Simulation summary

When Ba$_{2}$CoIn (No. 160) is calculated with hybrid DFT (HSE06), the minimum optical phonon frequency ω$_{min}$ at the Γ point (imaginary modes negative) is 32.87 cm⁻¹.

When TaRh$_{2}$Ga (No. 123) is calculated with DFT (PBEsol), the minimum optical phonon frequency ω$_{min}$ at the Γ point (imaginary modes negative) is 124.1 cm⁻¹, the phonon-limited in-plane resistivity ρ$_{ab}$ at 300 K is 11.94 μΩ-cm, the phonon-limited resistivity along the c axis at 300 K is 10.24 μΩ-cm, the λ$_{ep}$ is 0.445 and the average distance an electron travels between collisions at 300 K is 11.14 nm.

When Td-tungsten diselenide is calculated with r²SCAN+D3(BJ), the minimum optical phonon frequency ω$_{min}$ at the Γ point (imaginary modes negative) is 10.34 cm⁻¹.

When Ge7Sn9 (P3m1) is calculated with DFT (r2SCAN) (remark: metallic, and in good metals electrons carry most of the heat; the lattice part leaves out scattering by electrons, so may be too high), the minimum optical phonon frequency ω$_{min}$ at the Γ point (imaginary modes negative) is 23.06 cm⁻¹ and the κ$_{ph}$ ∥ c at 300 K is 11.72 W/(m K).

When silver tetracyanoborate (AgBC$_{4}$N$_{4}$) (No. 215) is calculated with DFT (PBEsol), the minimum optical phonon frequency ω$_{min}$ at the Γ point (imaginary modes negative) is 54.85 cm⁻¹, the one-third of the trace of the high-frequency dielectric tensor is 2.632, the n$_{avg}$ (long-wavelength limit, mean over directions) is 1.622 and the optical birefringence (extraordinary minus ordinary) is 0.000.

We ran MACE-MPA-0 (machine-learned potential) on MoV$_{4}$ (No. 87) (in the unit cell of MoFe$_{4}$) and found that its minimum optical phonon frequency ω$_{min}$ at the Γ point (imaginary modes negative) is 212.1 cm⁻¹.

When TiNi$_{2}$Pb (No. 225) is calculated with hybrid DFT (HSE06), the minimum optical phonon frequency ω$_{min}$ at the Γ point (imaginary modes negative) is 127.2 cm⁻¹.

When RhPt$_{5}$ (No. 65) (under biaxial strain of -1.5% in the (010) plane) is calculated with DFT (r2SCAN), the minimum optical phonon frequency ω$_{min}$ at the Γ point (imaginary modes negative) is 97.19 cm⁻¹.

When copper(I) tetracyanoborate (CuBC$_{4}$N$_{4}$) (No. 215) (-4.5% strain along [001], no Poisson relaxation) is calculated with r²SCAN+D4, the minimum optical phonon frequency ω$_{min}$ at the Γ point (imaginary modes negative) is 10.22 cm⁻¹, the one-third of the trace of the high-frequency dielectric tensor is 3.246, the n$_{avg}$ (long-wavelength limit, mean over directions) is 1.802 and the optical birefringence (extraordinary minus ordinary) is -0.035.

We ran Stillinger-Weber (force field) on cinnabar-phase cadmium telluride and found that its minimum optical phonon frequency ω$_{min}$ at the Γ point (imaginary modes negative) is 22.36 cm⁻¹.

When TaRu$_{5}$ (No. 65) is calculated with PET-OMat-S (machine-learned potential), the minimum optical phonon frequency ω$_{min}$ at the Γ point (imaginary modes negative) is 90.42 cm⁻¹.

When Zr6WPt (I4/mmm) is calculated with DFT (PBEsol), the minimum optical phonon frequency ω$_{min}$ at the Γ point (imaginary modes negative) is 98.46 cm⁻¹.